Simulation summary

LuIrGe (Pnma)
functional: DFT-PBEsol
net spin moment: 0.00 μB per atom

monoclinic Sc4B5C11 (Pm)
functional: DFT-PBE
net spin moment: 0.00 μB per atom

GdCo2Ni2B4 (P42mc)
functional: DFT-r2SCAN
net spin moment: 0.00 μB per atom

Pr2CuSb4 (P-4m2)
functional: DFT-PBEsol
remark: 4f moments left out
net spin moment: 0.00 μB per atom

triclinic MnSbClF4 (P-1)
functional: r2SCAN+rVV10
net spin moment: 0.00 μB per atom

cubic neptunium dodecaboride (Fm-3m)
functional: DFT-r2SCAN
net spin moment: 0.27 μB per atom

trigonal Be2Al3B4 (P-3m1)
functional: DFT-r2SCAN
net spin moment: 0.00 μB per atom

triclinic Os3C4O4I8 (P-1)
functional: r2SCAN+rVV10
net spin moment: 0.00 μB per atom

monoclinic TlAgF6 (P21/c)
functional: DFT-r2SCAN
net spin moment: 0.00 μB per atom

monoclinic potassium dicyanamide (Cm)
functional: DFT-r2SCAN
net spin moment: 0.00 μB per atom

rhombohedral K2ThBi2 (R-3m)
functional: r2SCAN+rVV10
net spin moment: 0.00 μB per atom

orthorhombic KFe3O6 (Cmcm)
functional: r2SCAN+U
net spin moment: 0.00 μB per atom

Ca3Mn2Ag2Bi4 (C2)
functional: r2SCAN+rVV10
net spin moment: 0.00 μB per atom

tetragonal KNa2BP2 (I4/mmm)
functional: DFT-r2SCAN
net spin moment: 0.00 μB per atom

cubic Ti2RuCu (Fm-3m)
functional: DFT-r2SCAN
net spin moment: 0.00 μB per atom

NaCaYF6 (P3)
functional: DFT-HSE06
net spin moment: 0.00 μB per atom

monoclinic Zr5Bi3 (C2/c)
functional: DFT-PBE
net spin moment: 0.00 μB per atom

tetragonal dimanganese trioxide (I4/m)
functional: DFT-r2SCAN
net spin moment: 0.00 μB per atom

rhombohedral NaInS2 (R-3m)
functional: DFT-PBE
net spin moment: 0.00 μB per atom

monoclinic Sr2SiSe4 (P21)
functional: HSEsol
net spin moment: 0.00 μB per atom

tetragonal Pd4In (I4/m)
functional: DFT-r2SCAN
net spin moment: 0.00 μB per atom

MgGe(BO3)2 (R-3)
functional: DFT-r2SCAN
net spin moment: 0.00 μB per atom

monoclinic Mn2TiO6 (C2/m)
functional: r2SCAN+U
net spin moment: 0.00 μB per atom

orthorhombic MgNiSi2 (C2221)
functional: DFT-r2SCAN
net spin moment: 0.00 μB per atom